DFT results

According to r2SCAN, Ti8CoCu3 [P4/mmm, tetragonal] has a C11 of 226 GPa, a C12 of 74.1 GPa, a C13 of 112 GPa, a C33 of 173 GPa, a C44 of 87.3 GPa and a C66 of 51.9 GPa. At the r2SCAN+rVV10 level, double perovskite Cs2NaScCl6 [Fm-3m] shows a formation energy of -2.48 eV/atom. At the r2SCAN level, CaSn2O5 [P-1] shows a linear pressure coefficient of Eg of 48.1 meV/GPa, a computed band-gap deformation potential dE_g/d ln V of -7.05 eV, a computed change in the smallest direct energy gap per unit volumetric strain of -7.53 eV and a modulus of hydrostatic compression of 147 GPa. At the r2SCAN level, LaScGa [P4/nmm, tetragonal] shows a shortest Sc–Ga distance of 2.84 Å and a shortest La–Ga distance of 3.19 Å. According to r2SCAN+rVV10, Ba3Sn4P6 [P21/m, monoclinic] has an effective mass of electrons of 0.42 m_0. According to r2SCAN, Pt5Al3 [Cmmm, orthorhombic] has a shortest Pt–Al distance of 2.50 Å and a dNN(Pt–Pt) of 2.72 Å. According to r2SCAN+rVV10, Te2Br (ditellurium bromide) [Pnma, orthorhombic] has a conduction-band effective mass along b of 0.22 m_0, an electron effective mass along [001] of 0.89 m_0 and an effective electron mass in the a direction of 2.3 m_0. At the r2SCAN+U level, CrSiO2 [P2/c, monoclinic] shows a Drude plasma energy ħΩ_p of 4.73 eV, a Fermi velocity vF (rms) of 7.68 ×10⁵ m/s, a figure of merit ρ0λ of 18.0 ×10⁻¹⁶ Ω m², a lowest Drude plasma frequency of 1.05 eV, a ħω_p (max) of 6.07 eV and a product of bulk resistivity and mean free path (ρ0λ) along the optimal axis of 11.2 ×10⁻¹⁶ Ω m². According to r2SCAN, HfNbCAs [P-6m2, hexagonal] has a R at λ = 450 nm of 42 %, a R at λ = 550 nm of 47 %, a R at λ = 633 nm of 55 % and a R at λ = 650 nm of 56 %. According to r2SCAN, LaPdPtIn [P-6m2] has a shortest Pt–In distance of 2.76 Å, a shortest Pd–In distance of 2.80 Å, a shortest La–Pt distance of 3.04 Å and a shortest La–Pd distance of 3.11 Å. According to r2SCAN, Ca2LaZn9 [R-3m, rhombohedral] has an ε″ (interband, 3 eV) of 7.3 and an ε″ (interband, 5 eV) of 7.2. According to r2SCAN+rVV10, Sr2Cu [C2/m, monoclinic] has a bulk elastic modulus of 17 GPa.